Calculations on a free-standing wire, 0.87 nm across and running along [0001], of tungsten carbide (WC) (P-6m2) (16 atoms/cell, cell formula W8C8) with RPBE on rescaled r²SCAN geometries yield a highest atom-resolved magnetic moment of 0.13 μB, a lowest signed atom-resolved magnetic moment (positive along the largest moment) of -0.12 μB and a net total of the atom-resolved magnetic moments (16-atom cell) of 0.17 μB. With DFT-r2SCAN, we obtain for a free-standing wire, 0.44 nm across and running along [111], of RhAl intermetallic (Pm-3m) (6 atoms/cell, cell formula Al3Rh3) (remark: magnetic here, unlike the bulk, perhaps spuriously; its moments gain little, and may vanish with more k-points) a highest atom-resolved magnetic moment of 0.27 μB, a lowest signed atom-resolved magnetic moment (positive along the largest moment) of 0.00 μB and a net total of the atom-resolved magnetic moments (6-atom cell) of 0.81 μB. With DFT-PBEsol, we obtain for (0001) cleavage through a layer of substitutional Fe on Co sites in Co (P6_3/mmc) (iron sheet concentration 4.78/nm², equivalent to 1 in every 4 primitive planar cells, neutral supercell, split at an interlayer distance of 1.98 Å) a largest site magnetic moment with the two halves pulled rigidly apart by 2.2 Å of 2.67 μB and a largest local moment μ_max in the unrelaxed, widely separated halves of 2.66 μB. With RPBE on rescaled r²SCAN geometries, we obtain for an unsupported 0.59-nm-thick nanosheet with (001) faces, made of niobium arsenide (NbAs) (I4_1md) (Nb-terminated upper face, dissimilar lower face, 4 atomic layers) a highest atom-resolved magnetic moment of 1.11 μB, a lowest signed atom-resolved magnetic moment (positive along the largest moment) of -0.03 μB and a net total of the atom-resolved magnetic moments (4-atom cell) of 1.15 μB. With DFT-r2SCAN, we obtain for a free-standing wire, 0.45 nm across and running along [110], of Nb (Im-3m) (4 atoms/cell) (remark: its spin cancels within each atom; magnetic here, unlike the bulk, perhaps spuriously; another spin state competes) a highest atom-resolved magnetic moment of 0.01 μB, a lowest signed atom-resolved magnetic moment (positive along the largest moment) of -0.01 μB and a net total of the atom-resolved magnetic moments (4-atom cell) of 0.00 μB. Calculations on an unsupported 2.32-nm-thick nanosheet with (110) faces, made of RuAl intermetallic (Pm-3m) (11 ML thick) with PBEsol on rescaled r²SCAN geometries (remark: functionals differ widely on its moments) yield a highest atom-resolved magnetic moment of 0.00 μB. Calculations on an unsupported 3.05-nm-thick nanosheet with (10-10) faces, made of Ru (P6_3/mmc) (slab of 26 atomic layers cleaved to leave Ru 0.78 Å above the underlying plane on each face) with DFT-r2SCAN (remark: magnetic here, unlike the bulk, perhaps spuriously; functionals differ widely on its moments) yield a highest atom-resolved magnetic moment of 0.44 μB, a lowest signed atom-resolved magnetic moment (positive along the largest moment) of -0.02 μB and a net total of the atom-resolved magnetic moments (26-atom cell) of 0.96 μB. Calculations on a free-standing wire, 0.99 nm across and running along [100], of niobium phosphide (NbP) (I4_1md) (16 atoms/cell, cell formula Nb8P8) with RPBE on rescaled r²SCAN geometries (remark: another spin state competes) yield a highest atom-resolved magnetic moment of 0.50 μB, a lowest signed atom-resolved magnetic moment (positive along the largest moment) of -0.11 μB and a net total of the atom-resolved magnetic moments (16-atom cell) of 0.66 μB. Calculations on a free-standing wire, 0.43 nm across and running along [100], of cobalt silicide (CoSi) (P2_13) (6 atoms/cell, cell formula Co3Si3) with DFT-r2SCAN (remark: partly reconstructed from the ideal cut; magnetic here, unlike the bulk, perhaps spuriously; functionals differ widely on its moments) yield a highest atom-resolved magnetic moment of 1.48 μB, a lowest signed atom-resolved magnetic moment (positive along the largest moment) of -1.31 μB and a net total of the atom-resolved magnetic moments (6-atom cell) of 1.49 μB. Calculations on an unsupported 0.43-nm-thick nanosheet with (0001) faces, made of tantalum nitride (TaN) (P-6m2) (3-layer slab, Ta-terminated on both sides) with RPBE on rescaled r²SCAN geometries (remark: functionals differ widely on its moments) yield a highest atom-resolved magnetic moment of 0.11 μB, a lowest signed atom-resolved magnetic moment (positive along the largest moment) of 0.00 μB and a net total of the atom-resolved magnetic moments (3-atom cell) of 0.22 μB. Calculations on an unsupported 0.59-nm-thick nanosheet with (001) faces, made of tantalum arsenide (TaAs) (I4_1md) (Ta-terminated upper face, dissimilar lower face, 4 atomic layers) with RPBE on rescaled r²SCAN geometries yield a highest atom-resolved magnetic moment of 0.27 μB, a lowest signed atom-resolved magnetic moment (positive along the largest moment) of -0.02 μB and a net total of the atom-resolved magnetic moments (4-atom cell) of 0.25 μB. With PBEsol on rescaled r²SCAN geometries, we obtain for a free-standing 0.66 nm thick (111) film of Rh (Fm-3m) (3 atomic layers, with 8 O atoms/nm² adsorbed in an ordered layer on the top face) (remark: functionals differ widely on its moments) a highest atom-resolved magnetic moment of 0.08 μB, a lowest signed atom-resolved magnetic moment (positive along the largest moment) of 0.00 μB and a net total of the atom-resolved magnetic moments (7-atom cell) of 0.20 μB. Calculations on an unsupported 0.18-nm-thick nanosheet with (010) faces, made of titanium silicide (TiSi) (Pnma) (1-atom-thick layer) with DFT-r2SCAN (remark: partly reconstructed from the ideal cut; magnetic here, unlike the bulk, perhaps spuriously; functionals differ widely on its moments) yield a highest atom-resolved magnetic moment of 0.81 μB, a lowest signed atom-resolved magnetic moment (positive along the largest moment) of -0.81 μB and a net total of the atom-resolved magnetic moments (4-atom cell) of 0.00 μB. With DFT-r2SCAN, we obtain for a free-standing wire, 0.58 nm across and running along [110], of tungsten silicide (WSi2) (I4/mmm) (9 atoms/cell, cell formula W3Si6) (remark: partly reconstructed from the ideal cut; magnetic here, unlike the bulk, perhaps spuriously) a highest atom-resolved magnetic moment of 0.44 μB, a lowest signed atom-resolved magnetic moment (positive along the largest moment) of 0.00 μB and a net total of the atom-resolved magnetic moments (9-atom cell) of 1.23 μB. Calculations on a free-standing 0.42 nm diameter [100] nanowire of CoSi2 (Fm-3m) (6 atoms per repeat, as Co2Si4) with RPBE on rescaled r²SCAN geometries yield a highest atom-resolved magnetic moment of 0.77 μB, a lowest signed atom-resolved magnetic moment (positive along the largest moment) of 0.02 μB and a net total of the atom-resolved magnetic moments (6-atom cell) of 1.62 μB. With RPBE on rescaled r²SCAN geometries, we obtain for an unsupported 0.63-nm-thick nanosheet with (100) faces, made of W (Im-3m) (4 ML thick) (remark: functionals differ widely on its moments) a highest atom-resolved magnetic moment of 0.00 μB. With PBEsol on rescaled r²SCAN geometries, we obtain for a free-standing wire, 0.43 nm across and running along [110], of zirconium nitride (ZrN) (Fm-3m) (4 atoms/cell, cell formula Zr2N2) a highest atom-resolved magnetic moment of 0.33 μB, a lowest signed atom-resolved magnetic moment (positive along the largest moment) of -0.02 μB and a net total of the atom-resolved magnetic moments (4-atom cell) of 0.62 μB. Calculations on a free-standing wire, 0.42 nm across and running along [111], of Mo3Al intermetallic (Pm-3n) (8 atoms/cell, cell formula Al2Mo6) with PBEsol on rescaled r²SCAN geometries (remark: partly reconstructed from the ideal cut; functionals differ widely on its moments; its moments gain little, and may vanish with more k-points) yield a highest atom-resolved magnetic moment of 0.10 μB, a lowest signed atom-resolved magnetic moment (positive along the largest moment) of -0.03 μB and a net total of the atom-resolved magnetic moments (8-atom cell) of 0.05 μB. With PBEsol on rescaled r²SCAN geometries, we obtain for a free-standing wire, 1.24 nm across and running along [0001], of Os (P6_3/mmc) (37 atoms/cell) (remark: functionals differ widely on its moments) a highest atom-resolved magnetic moment of 0.27 μB, a lowest signed atom-resolved magnetic moment (positive along the largest moment) of -0.19 μB and a net total of the atom-resolved magnetic moments (37-atom cell) of 0.96 μB. With r²SCAN on rescaled PBEsol geometries, we obtain for a free-standing wire, 0.93 nm across and running along [110], of CoAl intermetallic (Pm-3m) (24 atoms/cell, cell formula Al12Co12) a highest atom-resolved magnetic moment of 1.62 μB, a lowest signed atom-resolved magnetic moment (positive along the largest moment) of -0.04 μB and a net total of the atom-resolved magnetic moments (24-atom cell) of 9.59 μB. Calculations on a free-standing 1.11 nm thick (111) film of Ir (Fm-3m) (5 atomic layers) with DFT-r2SCAN (remark: its moments are unsure) yield a highest atom-resolved magnetic moment of 0.00 μB. Calculations on decohesion between adjacent (211) planes in zirconium carbide (ZrC) (Fm-3m) (a cut that shares one atomic plane's atoms between the two sides, with C outermost on one side and Zr on the other) with DFT-r2SCAN (remark: r2SCAN probably overstates the clean faces' magnetism; this cut was chosen for its relaxed work, and a flat one may break fewer bonds) yield a largest site magnetic moment with the two halves pulled rigidly apart by 1.4 Å of 0.49 μB, a largest site magnetic moment with the two halves pulled rigidly apart by 1.9 Å of 0.20 μB, a largest site magnetic moment with the two halves pulled rigidly apart by 2.6 Å of 0.77 μB, a largest site magnetic moment with the two halves pulled rigidly apart by 3.6 Å of 0.90 μB and a largest local moment μ_max in the unrelaxed, widely separated halves of 0.98 μB. Calculations on an unsupported 0.61-nm-thick nanosheet with (111) faces, made of titanium nitride (TiN) (Fm-3m) (5-layer slab, Ti-terminated on both sides) with RPBE on rescaled r²SCAN geometries yield a highest atom-resolved magnetic moment of 0.75 μB, a lowest signed atom-resolved magnetic moment (positive along the largest moment) of -0.08 μB and a net total of the atom-resolved magnetic moments (5-atom cell) of 1.40 μB. Calculations on a free-standing wire, 0.44 nm across and running along [100], of Pt (Fm-3m) (4 atoms/cell) with DFT-PBEsol yield a highest atom-resolved magnetic moment of 0.45 μB and a net total of the atom-resolved magnetic moments (4-atom cell) of 1.80 μB.